Hg5Cu7Rb10Te20 (P-4m2, no. 115) by r2SCAN meta-GGA -> calculated bandgap 0.00 eV
SnCo3N (Pm-3m, no. 221) by r2SCAN meta-GGA -> mean atomic volume 11.4 Å^3/atom
Pb4OSe3 (P2_1/m, no. 11) by r²SCAN+rVV10 -> mean atomic volume 27.4 Å^3/atom
NASICON-type AgTi2P3O12 by HSE06 hybrid DFT -> calculated smallest direct gap 3.73 eV
AcSr2N2Cl (P-3m1, no. 164) by r²SCAN, of the electrons alone, at long wavelengths -> index of refraction 2.308, birefringence 0.171
Zr3C2 (R-3c, no. 167) by PBEsol, at 300 K with vibrations -> PBEsol volume at room temperature including vibrational effects 15.18 Å^3/atom
HfS2 (I4_1/amd, no. 141) by HSE06 hybrid DFT -> calculated smallest direct gap 1.90 eV
Ca2Pd2Hg (Immm) by r2SCAN meta-GGA -> total solar absorptance of a smooth, flat surface 40 %, plasmonic quality factor −ε1/ε2 at 633 nm 0.43, R at 633 nm 55 %, light transmittance τv of a layer of thickness 10 nm under daylight illumination 41 %, variation of reflectance R with polarisation at 633 nm 25 points, ⟨ε2^inter⟩ (λ = 800–2500 nm) 18.0
Cd3BO3As (R3c, no. 161) by r2SCAN meta-GGA -> ΔHf -1.31 eV/atom
K3Ta3O12B2 (P-62m, no. 189) by r2SCAN meta-GGA -> maximum thickness-extensional electromechanical coupling k_t² 0.2 %, highest longitudinal piezoelectric charge constant 1.7 pC/N, maximum longitudinal piezoelectric stress coefficient 0.36 C/m², largest thin-film transverse piezoelectric coefficient e31,f 0.49 C/m², g33,max 9.6 mV m/N, (e31,f²/ε)_max 1.3 GPa
SnAsTe (R-3m, no. 166) by rVV10 -> mass density 5.51 g/cm3, DOS at the Fermi level 0.09 per eV per atom
Sr2Pt2I (P63/mmc) by r²SCAN+rVV10 (remark: the magnetic order is undecided) -> maximum local magnetic moment 0.20 μ_B, saturation magnetization 0.03 T, unsigned degree of spin polarisation at EF 12 %, min(E_non-FM) − EFM 0.0 meV per magnetic atom
Ti2BiAgO6 (R3, no. 146) by HSE06 hybrid DFT -> net spin moment 0.00 Bohr magnetons per atom
PbGe3Se4 (P-6m2, no. 187) by vdW-DF3-opt2 -> ΔHf -0.25 eV/atom
TlI3 (C2/m, no. 12) by r²SCAN+rVV10 -> ΔHf -0.35 eV/atom
AuCuNa4As2 (Pmma, no. 51) by r²SCAN+rVV10 -> mass density 4.89 g/cm3, E_compound − E_competing phases 20 meV atom⁻¹, cohesive energy 2.82 eV/atom